monoclinic RbK2CuF6 (#14) / DFT-r2SCAN / electrons per atom (filled shells, Rb 4p): 6.0 / band centre from the valence band top (filled shells, Rb 4p): -7.53 eV / electrons per atom (filled shells, K 3p): 6.0 / band centre from the valence band top (filled shells, K 3p): -10.14 eV / electrons per atom (filled shells, Cu 3d): 8.7 / band centre from the valence band top (filled shells, Cu 3d): -2.95 eV